β-N₄Si₃ in P6₃/m, interstitial hydrogen, overall spin moment 1 μB when the defect charge is 0, 0 μB when it is -1, metastable arrangement when it is 0 by DFT-r2SCAN (remark: one charge is never the lowest (negative U); from an extrapolated curve; such barriers missed their lab check, and real ones can be far lower) => Marcus capture barrier (electron capture at charge 0) 0.77 eV, classical capture barrier from the configuration-coordinate curves (hole capture at charge -1) 0.00 eV, Marcus capture barrier (hole capture at charge -1) 0.00 eV
MoH2(EtCp)2 adsorbed on Mo(110) by optB88-vdW//rev-vdW-DF2 (remark: the same calculation in rev-vdW-DF2 missed its lab check on binding energies) => harmonic free energy of adsorption at 10 Pa (200 °C) -3.34 eV, harmonic free energy of adsorption at 10 Pa (300 °C) -3.04 eV, harmonic free energy of adsorption at 10 Pa (400 °C) -2.76 eV
amorphous InGaZnO₄ with a low mass density of 5.53 g cm⁻³, Ga atom (bonded to 4 O; 3.52 Å from the defect) at an O vacancy (charge 0; the missing O was bonded to 1 In and 2 Ga; nearest metals Ga at 1.6 Å, In at 1.7 Å, Ga at 2.5 Å, Zn at 3.0 Å and Ga at 3.5 Å) by DFT-r2SCAN (remark: not checked against measurements; a learned potential made the glass; with the core hole its sign may differ) => initial-state Ga 1s binding-energy shift (relative to its element's mean in the defect-free film) -0.33 eV, initial-state Ga 1s binding-energy shift (relative to the same atom without the defect) -0.03 eV
TaN(100) (cubic, clean, distorted), surface Ta atom (bonded to 5 N, and to 2 C of the adsorbate; 0.6 Å below the adsorbate-free surface's top heavy atom; one of 2 alike) beside intact adsorbed pyridine, adsorbed at an areal density of 0.65/nm² by r2SCAN ΔSCF on r2SCAN+rVV10 geometries (remark: its lab check passed, but had no case like this; the thin slab distorts; the surface is metastable, as it has a lower form; the slab is probably too thin, so it may be 0.4 eV off) => core-level Ta 4f7/2 binding-energy shift (relative to the substrate's own line) -0.11 eV, initial-state part of the Ta 4f7/2 shift (relative to the substrate's own line) -0.18 eV, final-state (screening) part of the Ta 4f7/2 shift (relative to the substrate's own line) 0.07 eV
CF₂ on hydroxylated m-HfO₂ (1̄11) with 2.3 on-top OH, 2.3 bridging OH and 2.3 co-adsorbed H₂O molecules per nm², coverage 0.76 per nm², reacted: split into CF (on O) and F (on Hf), 1 C-F bond opened by RPBE-D3//r2SCAN+rVV10 (remark: not checked against measurements; other products may be lower) => reactive adsorption energy from the gas (negative if exothermic) -1.82 eV
(2×2)-O_hcp/Ru(0001) at θ_O = 0.25, surface Ru atom (bonded to O and 9 Ru, and to B of the adsorbate; 1.1 Å below the adsorbate-free surface's top heavy atom) beside intact adsorbed BCl3, adsorbed at an areal density of 0.99/nm² by r2SCAN on r2SCAN+rVV10 geometries (remark: at best metastable, as a reacted form is lower) => Bader charge of Ru (ground state) 0.14 e, Bader charge of Ru (with the core hole, counting its charge) -0.20 e
2-dimethylaminoethanol adsorbed on hydroxylated α-Al2O3(0001), with 15.3 bridging OH per nm², intact molecule, surface coverage 0.73 nm^-2 by RPBE-D3//r2SCAN+rVV10 (remark: not checked against measurements) => adsorption energy (negative if bound) -1.01 eV
silanol-terminated SiO₂(101) in the α-cristobalite structure, α_OH = 4.9 OH/nm² (single silanols only), reaction O-BCl2* + NH3 → O-BCl(NH2)* + HCl (co-reactant's ligand exchange; following O-H* + BCl3 → O-BCl2* + HCl; the grafted B is bonded to one O of the surface), 1.63 nm² simulation cell by RPBE//r2SCAN+rVV10 (remark: r2SCAN+rVV10 missed its lab check on barriers; other bonds change too) => overall barrier (largest rise from any state to a later one, desorption included) 0.81 eV